Simulation summary

G0W0@ωB97X-D3(BJ)//ωB97X-D3(BJ) run on gaseous Pd(allyl)(NH2), name: (allyl)(amido)palladium (remark: not checked against measurements) finished: binding energy of the occupied level numbered 1 from the HOMO, degenerate sets counted once = 8.0 eV, binding energy of the occupied level numbered 2 from the HOMO, degenerate sets counted once = 8.4 eV, binding energy of the occupied level numbered 3 from the HOMO, degenerate sets counted once = 9.5 eV, binding energy of the occupied level numbered 4 from the HOMO, degenerate sets counted once = 9.8 eV, binding energy of the occupied level numbered 5 from the HOMO, degenerate sets counted once = 10.9 eV, binding energy of the occupied level numbered 6 from the HOMO, degenerate sets counted once = 11.7 eV
G0W0@ωB97X-D3(BJ)//ωB97X-D3(BJ) run on gaseous Mn(O2CH)2, name: bis(formato)manganese (remark: not checked against measurements) finished: binding energy of the occupied level numbered 1 from the HOMO, degenerate sets counted once = 10.7 eV, binding energy of the occupied level numbered 2 from the HOMO, degenerate sets counted once = 11.6 eV, binding energy of the occupied level numbered 3 from the HOMO, degenerate sets counted once = 11.8 eV, binding energy of the occupied level numbered 4 from the HOMO, degenerate sets counted once = 11.9 eV, binding energy of the occupied level numbered 5 from the HOMO, degenerate sets counted once = 12.1 eV, binding energy of the occupied level numbered 6 from the HOMO, degenerate sets counted once = 12.2 eV
G0W0@ωB97X-D3(BJ)//ωB97X-D3(BJ) run on gaseous WOCl4(OH2), name: aquatetrachlorooxotungsten (remark: not checked against measurements) finished: binding energy of the occupied level numbered 1 from the HOMO, degenerate sets counted once = 10.9 eV, binding energy of the occupied level numbered 2 from the HOMO, degenerate sets counted once = 11.6 eV, binding energy of the occupied level numbered 3 from the HOMO, degenerate sets counted once = 11.8 eV, binding energy of the occupied level numbered 4 from the HOMO, degenerate sets counted once = 11.9 eV, binding energy of the occupied level numbered 5 from the HOMO, degenerate sets counted once = 12.4 eV, binding energy of the occupied level numbered 6 from the HOMO, degenerate sets counted once = 13.1 eV
G0W0@ωB97X-D3(BJ)//ωB97X-D3(BJ) run on gaseous Mn(MeCp)(CO)3, name: tricarbonyl(methylcyclopentadienyl)manganese (remark: not checked against measurements) finished: binding energy of the occupied level numbered 1 from the HOMO, degenerate sets counted once = 7.9 eV, binding energy of the occupied level numbered 2 from the HOMO, degenerate sets counted once = 8.2 eV, binding energy of the occupied level numbered 3 from the HOMO, degenerate sets counted once = 9.6 eV, binding energy of the occupied level numbered 4 from the HOMO, degenerate sets counted once = 12.9 eV, binding energy of the occupied level numbered 5 from the HOMO, degenerate sets counted once = 13.3 eV, binding energy of the occupied level numbered 6 from the HOMO, degenerate sets counted once = 13.8 eV
G0W0@ωB97X-D3(BJ)//ωB97X-D3(BJ) run on gaseous PtCl, name: platinum monochloride (remark: not checked against measurements) finished: binding energy of the occupied level numbered 1 from the HOMO, degenerate sets counted once = 9.6 eV, binding energy of the occupied level numbered 2 from the HOMO, degenerate sets counted once = 9.7 eV, binding energy of the occupied level numbered 3 from the HOMO, degenerate sets counted once = 10.1 eV, binding energy of the occupied level numbered 4 from the HOMO, degenerate sets counted once = 10.5 eV, binding energy of the occupied level numbered 5 from the HOMO, degenerate sets counted once = 12.2 eV, binding energy of the occupied level numbered 6 from the HOMO, degenerate sets counted once = 13.0 eV
G0W0@ωB97X-D3(BJ)//ωB97X-D3(BJ) run on gaseous PF5, name: phosphorus pentafluoride finished: binding energy of the occupied level numbered 1 from the HOMO, degenerate sets counted once = 15.7 eV, binding energy of the occupied level numbered 2 from the HOMO, degenerate sets counted once = 16.4 eV, binding energy of the occupied level numbered 3 from the HOMO, degenerate sets counted once = 16.8 eV, binding energy of the occupied level numbered 4 from the HOMO, degenerate sets counted once = 17.3 eV, binding energy of the occupied level numbered 5 from the HOMO, degenerate sets counted once = 17.8 eV, binding energy of the occupied level numbered 6 from the HOMO, degenerate sets counted once = 18.5 eV
G0W0@ωB97X-D3(BJ)//ωB97X-D3(BJ) run on gaseous InMeBr, name: bromo(methyl)indium (remark: not checked against measurements) finished: binding energy of the occupied level numbered 1 from the HOMO, degenerate sets counted once = 7.9 eV, binding energy of the occupied level numbered 2 from the HOMO, degenerate sets counted once = 9.9 eV, binding energy of the occupied level numbered 3 from the HOMO, degenerate sets counted once = 10.2 eV, binding energy of the occupied level numbered 4 from the HOMO, degenerate sets counted once = 10.2 eV, binding energy of the occupied level numbered 5 from the HOMO, degenerate sets counted once = 10.8 eV, binding energy of the occupied level numbered 6 from the HOMO, degenerate sets counted once = 12.9 eV
G0W0@ωB97X-D3(BJ)//ωB97X-D3(BJ) run on gaseous RuS3, name: ruthenium trisulfide (remark: not checked against measurements) finished: binding energy of the occupied level numbered 1 from the HOMO, degenerate sets counted once = 9.4 eV, binding energy of the occupied level numbered 2 from the HOMO, degenerate sets counted once = 9.6 eV, binding energy of the occupied level numbered 3 from the HOMO, degenerate sets counted once = 10.4 eV, binding energy of the occupied level numbered 4 from the HOMO, degenerate sets counted once = 10.6 eV, binding energy of the occupied level numbered 5 from the HOMO, degenerate sets counted once = 12.3 eV, binding energy of the occupied level numbered 6 from the HOMO, degenerate sets counted once = 12.7 eV
G0W0@ωB97X-D3(BJ)//ωB97X-D3(BJ) run on gaseous MoS2, name: molybdenum disulfide (remark: not checked against measurements) finished: binding energy of the occupied level numbered 1 from the HOMO, degenerate sets counted once = 8.2 eV, binding energy of the occupied level numbered 2 from the HOMO, degenerate sets counted once = 8.9 eV, binding energy of the occupied level numbered 3 from the HOMO, degenerate sets counted once = 9.3 eV, binding energy of the occupied level numbered 4 from the HOMO, degenerate sets counted once = 10.0 eV, binding energy of the occupied level numbered 5 from the HOMO, degenerate sets counted once = 10.6 eV, binding energy of the occupied level numbered 6 from the HOMO, degenerate sets counted once = 10.7 eV
G0W0@ωB97X-D3(BJ)//ωB97X-D3(BJ) run on gaseous Ag(dmae), name: (2-dimethylaminoethoxo)silver (remark: not checked against measurements) finished: binding energy of the occupied level numbered 1 from the HOMO, degenerate sets counted once = 7.7 eV, binding energy of the occupied level numbered 2 from the HOMO, degenerate sets counted once = 9.3 eV, binding energy of the occupied level numbered 3 from the HOMO, degenerate sets counted once = 11.1 eV, binding energy of the occupied level numbered 4 from the HOMO, degenerate sets counted once = 11.7 eV, binding energy of the occupied level numbered 5 from the HOMO, degenerate sets counted once = 12.0 eV, binding energy of the occupied level numbered 6 from the HOMO, degenerate sets counted once = 12.3 eV
G0W0@ωB97X-D3(BJ)//ωB97X-D3(BJ) run on gaseous NbH3, name: niobium trihydride (remark: not checked against measurements; a structure keeps a stray imaginary mode) finished: binding energy of the occupied level numbered 1 from the HOMO, degenerate sets counted once = 8.4 eV, binding energy of the occupied level numbered 2 from the HOMO, degenerate sets counted once = 10.4 eV, binding energy of the occupied level numbered 3 from the HOMO, degenerate sets counted once = 10.7 eV, binding energy of the occupied level numbered 4 from the HOMO, degenerate sets counted once = 11.5 eV
G0W0@ωB97X-D3(BJ)//ωB97X-D3(BJ) run on gaseous ReO3H, name: hydridotrioxorhenium (remark: not checked against measurements) finished: binding energy of the occupied level numbered 1 from the HOMO, degenerate sets counted once = 12.7 eV, binding energy of the occupied level numbered 2 from the HOMO, degenerate sets counted once = 13.1 eV, binding energy of the occupied level numbered 3 from the HOMO, degenerate sets counted once = 14.5 eV, binding energy of the occupied level numbered 4 from the HOMO, degenerate sets counted once = 15.3 eV, binding energy of the occupied level numbered 5 from the HOMO, degenerate sets counted once = 15.8 eV, binding energy of the occupied level numbered 6 from the HOMO, degenerate sets counted once = 16.3 eV
G0W0@ωB97X-D3(BJ)//ωB97X-D3(BJ) run on gaseous GaCl3(NMe3), name: trichloro(trimethylamine)gallium finished: binding energy of the occupied level numbered 1 from the HOMO, degenerate sets counted once = 11.0 eV
G0W0@ωB97X-D3(BJ)//ωB97X-D3(BJ) run on gaseous SiMe2, name: dimethylsilicon finished: binding energy of the occupied level numbered 1 from the HOMO, degenerate sets counted once = 8.3 eV, binding energy of the occupied level numbered 2 from the HOMO, degenerate sets counted once = 11.0 eV, binding energy of the occupied level numbered 3 from the HOMO, degenerate sets counted once = 13.9 eV, binding energy of the occupied level numbered 4 from the HOMO, degenerate sets counted once = 14.6 eV, binding energy of the occupied level numbered 5 from the HOMO, degenerate sets counted once = 15.4 eV
G0W0@ωB97X-D3(BJ)//ωB97X-D3(BJ) run on gaseous In(CH2Ph)Cl2, name: (benzyl)dichloroindium finished: binding energy of the occupied level numbered 1 from the HOMO, degenerate sets counted once = 8.8 eV
G0W0@ωB97X-D3(BJ)//ωB97X-D3(BJ) run on gaseous InMeI2, name: diiodo(methyl)indium finished: binding energy of the occupied level numbered 1 from the HOMO, degenerate sets counted once = 9.5 eV